First-principles data

| Crystal | Symmetry | Case | Functional | Result |
|---|---|---|---|---|
| GeAsSe | Pnna | +4.5% axial strain along [100] at fixed cross-section | rev-vdW-DF2 | E<sub>strain</sub> 9.656 meV/atom; uniaxial stress (+ tensile, − compressive) 2.656 GPa |
| Cu2InAlO4 | P2/m | -0.5% biaxial strain in the (100) plane | SevenNet-l3i5 (machine-learned potential) | volume per atom 12 Å3/atom |
| Al<sub>6</sub>Zr | Fm-3m | - | HSE06 hybrid DFT | volume per atom 19 Å3/atom |
| CdTl<sub>2</sub>SiS<sub>4</sub> | I-42m | - | r2SCAN meta-GGA | formation energy per atom -0.7 eV per atom |